Ti2Fe2RhPdAl2 (space group P-4m2) / DFT-LDA / net magnetic moment 0.00 μB/atom
Sc3PtMn2 (space group P4/mmm, #123) / DFT (PBEsol) / net magnetic moment 0.53 μB/atom
perovskite KNiF3 (space group Pm-3m, #221), +1.5% biaxial strain in the (001) plane / DFT (r2SCAN) / net magnetic moment 0.00 μB/atom
Fe4Pt3Mn (space group Pmmm, #47) / DFT (r2SCAN) / net magnetic moment 2.17 μB/atom
CuGa4MnSe8 (space group R3m, #160), +4.5% biaxial strain in the (0001) plane, other dimensions held / DFT (r2SCAN) / net magnetic moment 0.28 μB/atom
KFeO3 (space group Pm-3m, #221) / LAK / net magnetic moment 0.90 μB/atom
NbMoF6 (space group Fm-3m) / HSE12s / net magnetic moment 0.12 μB/atom
Co6PtGe4 (space group P3m1), -3% biaxial strain in the (0001) plane / DFT (PBEsol) / net magnetic moment 0.31 μB/atom
CsPrS2 (space group R-3m, #166) / PBEsol+U (remark: doubtful: the smearing may have much effect on the result) / net magnetic moment 0.49 μB/atom
Ti3GaVSe8 (space group R3m) / hybrid DFT (HSE06) / net magnetic moment 0.15 μB/atom
H4MnAs3NS6 (space group R3, #146), +2.25% biaxial strain in the (0001) plane, other dimensions held / r²SCAN0 / net magnetic moment 0.33 μB/atom
L12 PuAl3, +4.5% biaxial strain in the (001) plane, other dimensions held / hybrid DFT (HSE06) / net magnetic moment 0.00 μB/atom
YTiTa2O8 (space group P2, #3) / SCAN+rVV10 / net magnetic moment 0.08 μB/atom
Mn2Ir4GaAl (space group P4/mmm, #123) / DFT-LDA / net magnetic moment 1.00 μB/atom
Na2IrF6 (space group P-31m, #162), +0.5% biaxial strain in the (0001) plane / r²SCAN+rVV10 / net magnetic moment 0.11 μB/atom
Rb2RuF6 (space group P-3m1), on the lattice of Cs2RuF6 / DFT (PBEsol) / net magnetic moment 0.22 μB/atom